We ran r²SCAN on vacant O site near the boundary between non-crystalline Hf0.5Zr0.5O2 and non-crystalline SiO2 (5.6 Å into the amorphous Hf0.5Zr0.5O2 from interface 1, at a site bonded to 3 Zr) (remark: one site in one model; the glass itself may hold the carrier; not converged with the cell's size; a lower structure may be missing; the same calculation in HSE06 missed its lab check) and found that its thermodynamic transition level ε(+2/+1) relative to the valence band maximum of amorphous Hf0.5Zr0.5O2 is 3.31 eV.